First-principles data

| Compound | Case | Functional | Remark | Passivation reaction energy (negative if exothermic) exchanging atoms with N2 molecules and H2 molecules (Fermi level at mid-gap of In0.5Ga0.5As) [eV] | Passivation reaction energy (negative if exothermic) from NH3, releasing H2 (Fermi level at mid-gap of In0.5Ga0.5As) [eV] |
|---|---|---|---|---|---|
| As vacancy with added NH near the interface of Al2O3 on cation-terminated In0.5Ga0.5As(001) | interface 1 (cation-terminated upper (001) face of In0.5Ga0.5As under Al2O3), 2.0 Å into In0.5Ga0.5As | r2SCAN | one site in one model; includes a wider rearrangement of the stack; not checked against measurements | -1.45 | -0.46 |